Simulation summary

hydrogenated amorphous silicon carbon nitride (SiCN:H) with 39 at.% H (model composition Si$_{36}$N$_{22}$C$_{28}$H$_{54}$), reaction Si-N + NH3 → Si-NH2 + H-N of one molecule with one Si-N bond, at one 1.72 Å bond picked as typical, with the attacked Si bonded to 2 N and 2 C, and the leaving N to 3 Si at angles of 113° and 121° to the bond | r2SCAN+rVV10 (remark: this method missed its lab check on reaction energies; the glass is a bond-switching model; other bonds change too; the attacked bond doesn't fully break) | free energy of reaction (each gas at 1 bar, 25 °C) 2.01 eV | free energy of reaction (each gas at 1 bar, 400 °C) 2.65 eV | free energy of reaction (each gas at 1 bar, 900 °C) 3.45 eV
amorphous Al$_2$O$_3$ bearing 7.2 fluorine atoms per square nanometer, surface Al atom (bonded to 5 O, and to F of the adsorbate; 5.5 Å below the adsorbate-free surface's top heavy atom) beside reacted HF (split into F (on Al) and H (on O)), coverage 0.90 per nm² | r2SCAN ΔSCF on r2SCAN+rVV10 geometries (remark: its lab check passed, but had no case like this; one small patch, and a learned potential made the glass; the surface is metastable, as it has a lower form; its calibration, in a metal, may not carry over; other products may be lower) | core-level Al 2p3/2 binding energy (from the vacuum level of the adsorbate-free surface, calibrated to one measured line) 81.21 eV
HfCl$_4$ on Ru(0001) bearing a (2×2) quarter layer of O at hcp sites, coverage 0.99 per nm², intact | rev-vdW-DF2 | shortest bond from adsorbate Hf to surface O 2.02 Å
NO adsorbed on Al-terminated RuAl(100) | rev-vdW-DF2 (remark: this method missed its lab check on binding energies) | harmonic free energy of adsorption at 10 Pa (200 °C) -2.04 eV | harmonic free energy of adsorption at 10 Pa (300 °C) -1.78 eV | harmonic free energy of adsorption at 10 Pa (400 °C) -1.53 eV
TiO$_2$(101) (anatase, clean surface), ordered monolayer of the carboxylic acid C7H6O2 (R-COOH → RCOO* + H*, R = phenyl, H* on a surface anion), 3.45 molecules per nm², 2 per cell | r2SCAN+rVV10 on rev-vdW-DF2 geometries (remark: not checked against measurements) | reaction energy per molecule (from the uncoated surface and the gas, negative if favourable) -1.76 eV
dried a-SiO$_2$ with strained, exposed Si atoms and 1.4 free OH groups per nm², F atom (bonded to Si of the surface) of reacted SiF4 (split into F3Si (on O) and F (on Si)), coverage 0.69 per nm² | r2SCAN on r2SCAN+rVV10 geometries (remark: one small patch, and a learned potential made the glass; the surface is metastable, as it has a lower form; other products may be lower) | Bader charge of F (ground state) -0.83 e | Bader charge of F (with the core hole, counting its charge) 0.01 e | adsorbate's gain of Bader electrons with the core hole (which overstates the charge transfer) 0.16
amorphous InGaZnO_x (In/Ga/Zn molar ratio 1/2/1), O atom (of a hydroxyl; neighbours Zn at 1.92 Å (which has 4 O), Zn at 1.99 Å (5 O); H at 0.964 Å; 0.96 Å from the defect) at interstitial H (charge +1; as a hydroxyl; nearest metals Zn at 2.4 Å, Zn at 2.5 Å, Zn at 2.7 Å, Ga at 3.1 Å and Ga at 3.1 Å) | HSE06 on r2SCAN geometries (remark: such values missed their lab check; a learned potential made the glass; the sign means little, as η is near 1) | quadrupole coupling C_Q of ¹⁷O 7.60 MHz | field-gradient asymmetry η 0.84
Si, substitutional Se neighboring an interstitial N atom, charge +1, Cs symmetry | PBEsol at r2SCAN's lattice | mean distance from N to 3 Si neighbours (for the defect's N, 64-site cell, one k-point) 1.743 Å
the gas-phase dissociative electron attachment e⁻ + GeHF → GeF⁻ + H | CCSD(T)//ωB97X-D3(BJ) (remark: not checked against measurements) | thermochemical threshold energy at 0 K 1.87 eV
tetragonal rutile SnO$_2$, Fe-for-Sn substitution, charge +1, spin 3/2, about D2h symmetry, nucleus: Sn with 6 O at 2.06 to 2.08 Å, 5.74 Å from the atom with the most spin, mean of 8 alike | r2SCAN on HSE06 geometries (remark: the ground state is unsure) | net spin on the atom (in its Voronoi cell) 0.000 electrons
clean amorphous InGaZnO$_4$, surface Zn atom (bonded to 3 O, and to C and Zn of the adsorbate; 1.4 Å below the adsorbate-free surface's top heavy atom) beside intact adsorbed ZnEt2, coverage 0.86 per nm² | r2SCAN ΔSCF on r2SCAN+rVV10 geometries (remark: its lab check passed, but had no case like this; one small patch, and a learned potential made the glass; at best metastable, as a reacted form is lower) | core-level Zn 2p3/2 binding-energy shift (relative to the substrate's own line) 0.23 eV | initial-state part of the Zn 2p3/2 shift (relative to the substrate's own line) 0.41 eV | final-state (screening) part of the Zn 2p3/2 shift (relative to the substrate's own line) -0.18 eV
W, Ru–vacancy pair moving on the W sublattice, path: the lowest for long-range travel | RPBE (remark: the same calculation in PBEsol missed its lab check) | lowest principal value of the saddle's elastic dipole less the ground state's orientation average (positive if it expands the crystal) -4.1 eV | middle principal value of the saddle's elastic dipole less the ground state's orientation average (positive if it expands the crystal) 3.4 eV | highest principal value of the saddle's elastic dipole less the ground state's orientation average (positive if it expands the crystal) 3.5 eV